1. TlLu6Sc5O18 (space group Pc): HSE06 formation energy -3.38 eV per atom
2. CoMnSi2N4 (space group P21): r²SCAN formation energy -0.87 eV per atom
3. Ca3Mn4Sc2O11 (space group C2/m): r2SCAN+U formation energy -2.86 eV per atom
4. RbCl3 (space group P6222): r²SCAN formation energy -1.10 eV per atom
5. Y3CrO4Se2 (space group P-3m1): r2SCAN+rVV10 formation energy -2.99 eV per atom
6. TiReOsSi (space group F-43m): PBE formation energy -0.45 eV per atom
7. Rb2CoPdCl6 (space group Fm-3m): r2SCAN+U+rVV10 formation energy -1.42 eV per atom
8. Mn9Be5Si13 (space group I4mm): r²SCAN formation energy -0.27 eV per atom
9. TeI2 (space group P2_1/c): r2SCAN+rVV10 formation energy -0.07 eV per atom
10. BaFeAlO4 (space group Pm): r2SCAN+U formation energy -2.76 eV per atom
11. Ir3Se2Br5 (space group P3): r2SCAN+D4 formation energy -0.34 eV per atom
12. CrVMo2O6 (space group R3): r2SCAN+U formation energy -2.17 eV per atom
13. Cu2TaS4 (space group I-42m): r2SCAN+rVV10 formation energy -0.63 eV per atom
14. ZnCrO4 (space group Fd-3m): r²SCAN formation energy -1.67 eV per atom
15. Cs4Fe4O7F2 (space group P-3): PBE formation energy -1.71 eV per atom
16. Co3Ni (space group P63/mmc): r²SCAN formation energy -0.01 eV per atom
17. RbRaZn2Sb4 (space group P4mm): r2SCAN+rVV10 formation energy -0.49 eV per atom
18. filled skutterudite BaFe4P12: PBE formation energy -0.53 eV per atom
19. OsO3 (space group Pm-3m): r²SCAN formation energy -1.05 eV per atom
20. UAu2Zn2 (space group I4/mmm): PBE formation energy -0.16 eV per atom
21. CoPS (space group Pca2_1): r²SCAN formation energy -0.61 eV per atom
22. Al3BC3 (space group P6_3/m): r²SCAN formation energy 0.01 eV per atom
23. Li7Pt2Ga (space group Imma): PBE formation energy -0.42 eV per atom
24. MgO: r2SCANh formation energy -2.99 eV per atom [experiment: formation enthalpy = -601.7 kJ/mol (298 K, coarse-crystalline)]
25. Na2PdSb2 (space group Cmcm): HSEsol formation energy -0.49 eV per atom
26. LiMoB4 (space group P6/mmm): r²SCAN formation energy -0.33 eV per atom
27. WCr6Pt (space group Pm-3): r²SCAN formation energy 0.19 eV per atom
28. RbSrLaI6 (space group P312): r2SCAN+rVV10 formation energy -1.75 eV per atom
29. SbXeF7 (space group P2_1/m): r2SCAN+D4 formation energy -1.85 eV per atom
30. cubic K2PtBr6: r2SCAN+rVV10 formation energy -1.14 eV per atom [experiment: formation enthalpy = -1040 kJ/mol (single crystal, 298 K)]
31. Ca2Fe2O5 (space group P4/mmm): r2SCAN+U formation energy -2.36 eV per atom [experiment: Ca2Fe2O5 (Pnma): formation enthalpy = -2124.2 kJ/mol (298 K)]
32. Fe2PtSn (space group I4/mmm): r²SCAN formation energy -0.02 eV per atom